DFT (r2SCAN) predicts that P on Si's site with added H near the interface of nitrided SiO2 on the polar faces of 4H-SiC (0.7 Å into the 4H-SiC from interface 1, the Si face, (0001), of 4H-SiC against nitrided SiO2) (remark: one site in one model; not checked against measurements) has a H binding energy, interstitial reference 4.9 Å into the 4H-SiC (positive = bound), p-type limit with E_F at the 4H-SiC VBM of 1.50 eV, a binding energy of H (positive for bound) referenced to the H interstitial 4.9 Å deep in 4H-SiC, E_F at midgap of 4H-SiC of 3.01 eV and an energy to release H into an interstitial site 4.9 Å into 4H-SiC, Fermi level at the 4H-SiC conduction-band minimum of 3.18 eV.